At the r2SCAN level, Fe4MoTa (P-3m1, no. 164) shows a computed Eg of 0.0 eV.
According to PBEsol, a neutral vacant Ag site (Va_Ag) (5-fold site) in Ag3As2O8 (P-1, no. 2) (26-atom host supercell, chemical potentials taken from the elemental phases) has a formation enthalpy of 1.3 eV.
At the PBEsol+DMFT level, Pb2FeLiO6 (R3, no. 146) shows a computed Eg of 0.0 eV.
According to r2SCAN, the (11-20) surface of MgCN2 (R-3m) (9.8 Å film) has a computed Eg of 4.1 eV.